At the r2SCAN+DMFT at 600 K, paramagnetic level, trigonal Li4Mo5N12TaV2 in P321 (double counting: following, bands: r2scan, kelvin: 600) shows a DMFT spectral gap in the paramagnetic state of 0.0 eV and a highest DMFT-calculated instantaneous local moment along the quantization axis of 1.65 μ_B. At the r2SCAN+DMFT at 600 K with a fixed double counting, paramagnetic level, Li3Ti3SbTe4 in R3m (double counting: fixed, bands: r2scan, kelvin: 600) shows a DMFT spectral gap in the paramagnetic state of 0.0 eV, a largest long-lived local moment of the paramagnet along a single axis from dynamical mean-field theory of 1.66 μ_B and a highest DMFT-calculated instantaneous local moment along the quantization axis of 2.00 μ_B. According to PBEsol+DMFT at 600 K with a fixed double counting, paramagnetic, cubic CCo3Li in Pm-3m (double counting: fixed, bands: pbesol, kelvin: 600) has a DMFT spectral gap in the paramagnetic state of 0.0 eV, a m*/m_DFT from DMFT of 2.35, a DMFT electronic specific heat coefficient per formula unit of 59.8 mJ/(mol K²), a largest long-lived local moment of the paramagnet along a single axis from dynamical mean-field theory of 0.56 μ_B and a highest DMFT-calculated instantaneous local moment along the quantization axis of 1.50 μ_B. At the r2SCAN+DMFT at 600 K with a fixed double counting, paramagnetic level, orthorhombic CoMnSi in Pnma (double counting: fixed, kelvin: 600) shows a DMFT spectral gap in the paramagnetic state of 0.0 eV, a largest long-lived local moment of the paramagnet along a single axis from dynamical mean-field theory of 2.55 μ_B and a highest DMFT-calculated instantaneous local moment along the quantization axis of 2.98 μ_B.